First-principles data

crystal  case  functional  remark  result
gaseous BClBr  name: bromochloroboron  G0W0@ωB97X-D3(BJ)//ωB97X-D3(BJ)  not checked against measurements  binding energy of occupied level 1 counted down from the HOMO, degenerate levels counted once 8.8 eV; binding energy of occupied level 2 counted down from the HOMO, degenerate levels counted once 11.5 eV; binding energy of occupied level 3 counted down from the HOMO, degenerate levels counted once 11.8 eV; binding energy of occupied level 4 counted down from the HOMO, degenerate levels counted once 13.1 eV; binding energy of occupied level 5 counted down from the HOMO, degenerate levels counted once 13.6 eV; binding energy of occupied level 6 counted down from the HOMO, degenerate levels counted once 14.4 eV
gaseous Sn(O)H  name: hydridooxotin  G0W0@ωB97X-D3(BJ)//ωB97X-D3(BJ)  not checked against measurements  binding energy of occupied level 1 counted down from the HOMO, degenerate levels counted once 9.6 eV; binding energy of occupied level 2 counted down from the HOMO, degenerate levels counted once 9.7 eV; binding energy of occupied level 3 counted down from the HOMO, degenerate levels counted once 10.9 eV; binding energy of occupied level 4 counted down from the HOMO, degenerate levels counted once 11.5 eV; binding energy of occupied level 5 counted down from the HOMO, degenerate levels counted once 11.7 eV; binding energy of occupied level 6 counted down from the HOMO, degenerate levels counted once 12.0 eV
gaseous InMe(OSiMe3)  name: methyl(trimethylsiloxo)indium  G0W0@ωB97X-D3(BJ)//ωB97X-D3(BJ)  not checked against measurements  binding energy of occupied level 1 counted down from the HOMO, degenerate levels counted once 7.7 eV; binding energy of occupied level 2 counted down from the HOMO, degenerate levels counted once 9.8 eV; binding energy of occupied level 3 counted down from the HOMO, degenerate levels counted once 10.1 eV; binding energy of occupied level 4 counted down from the HOMO, degenerate levels counted once 10.6 eV; binding energy of occupied level 5 counted down from the HOMO, degenerate levels counted once 11.2 eV; binding energy of occupied level 6 counted down from the HOMO, degenerate levels counted once 11.5 eV
gaseous MgCp(CF3)  name: (cyclopentadienyl)(trifluoromethyl)magnesium  G0W0@ωB97X-D3(BJ)//ωB97X-D3(BJ)  -  binding energy of occupied level 1 counted down from the HOMO, degenerate levels counted once 9.5 eV
gaseous Zr(NH2)2  name: diamidozirconium  G0W0@ωB97X-D3(BJ)//ωB97X-D3(BJ)  not checked against measurements; a ground state's spin is unsure; spin-contaminated  binding energy of occupied level 1 counted down from the HOMO, degenerate levels counted once 6.0 eV; binding energy of occupied level 2 counted down from the HOMO, degenerate levels counted once 6.0 eV; binding energy of occupied level 3 counted down from the HOMO, degenerate levels counted once 9.6 eV; binding energy of occupied level 4 counted down from the HOMO, degenerate levels counted once 10.0 eV; binding energy of occupied level 5 counted down from the HOMO, degenerate levels counted once 12.5 eV; binding energy of occupied level 6 counted down from the HOMO, degenerate levels counted once 13.1 eV
gaseous B(SiMe3)Cl2  name: dichloro(trimethylsilyl)borane  G0W0@ωB97X-D3(BJ)//ωB97X-D3(BJ)  -  binding energy of occupied level 1 counted down from the HOMO, degenerate levels counted once 10.0 eV; binding energy of occupied level 2 counted down from the HOMO, degenerate levels counted once 11.1 eV; binding energy of occupied level 3 counted down from the HOMO, degenerate levels counted once 11.6 eV; binding energy of occupied level 4 counted down from the HOMO, degenerate levels counted once 12.0 eV; binding energy of occupied level 5 counted down from the HOMO, degenerate levels counted once 13.2 eV; binding energy of occupied level 6 counted down from the HOMO, degenerate levels counted once 13.8 eV
gaseous S2  name: disulfur  G0W0@ωB97X-D3(BJ)//ωB97X-D3(BJ)  not checked against measurements  binding energy of occupied level 1 counted down from the HOMO, degenerate levels counted once 9.6 eV; binding energy of occupied level 2 counted down from the HOMO, degenerate levels counted once 11.8 eV; binding energy of occupied level 3 counted down from the HOMO, degenerate levels counted once 13.2 eV; binding energy of occupied level 4 counted down from the HOMO, degenerate levels counted once 13.3 eV; binding energy of occupied level 5 counted down from the HOMO, degenerate levels counted once 14.0 eV; binding energy of occupied level 6 counted down from the HOMO, degenerate levels counted once 18.4 eV
gaseous C2H3  name: vinyl radical  G0W0@ωB97X-D3(BJ)//ωB97X-D3(BJ)  not checked against measurements  binding energy of occupied level 1 counted down from the HOMO, degenerate levels counted once 9.8 eV; binding energy of occupied level 2 counted down from the HOMO, degenerate levels counted once 10.8 eV; binding energy of occupied level 3 counted down from the HOMO, degenerate levels counted once 11.1 eV; binding energy of occupied level 4 counted down from the HOMO, degenerate levels counted once 14.9 eV; binding energy of occupied level 5 counted down from the HOMO, degenerate levels counted once 15.4 eV; binding energy of occupied level 6 counted down from the HOMO, degenerate levels counted once 15.8 eV